r²SCAN predicts that PtNb2Hf3 (space group Cmmm) has a density of 13.33 g/cm^3, a mean nearest-neighbour distance of 2.883 Å, a unit-cell parameter a of 4.664 Å, a cell length b of 14.17 Å, a lattice constant c of 3.454 Å and a first-shell ⟨d⟩ at the Hf site of 3.071 Å.